First-principles data

the gas-phase dissociative ionization e⁻ + Hf(OMe)4(thf) → Hf(OMe)3(thf) + OCH3⁺ (rearranged) + 2 e⁻ (thf: tetrahydrofuran) was studied in PBE0-D3(BJ)//ωB97X-D3(BJ) (remark: not checked against measurements), where its thermochemical threshold energy at 0 K equals 12.21 eV.